Simulation summary

FeO2 [C2/m] was studied in r²SCAN, where its formation energy per atom equals -1.26 eV per atom.
BaAu3GaS4 [C2/m, monoclinic] was studied in r²SCAN, where its formation energy per atom equals -0.76 eV per atom.
Within r²SCAN, Sr4CuO5 [Cmcm, orthorhombic] is found to have a formation energy per atom of -2.55 eV per atom.
Within r²SCAN, HfCuAg2 [P4mm, tetragonal] is found to have a formation energy per atom of -0.05 eV per atom.
Within r²SCAN, HoIr3B [Pm-3m, cubic] is found to have a formation energy per atom of -0.74 eV per atom.
Within r2SCAN+rVV10, Cu3ScO3 [C2221, orthorhombic] is found to have a formation energy per atom of -1.67 eV per atom.
MnTi2GeO6 [R3] was studied in r2SCAN+U, where its formation energy per atom equals -2.56 eV per atom.
Within r²SCAN, LuMoO3 [Cmcm, orthorhombic] is found to have a formation energy per atom of -2.75 eV per atom.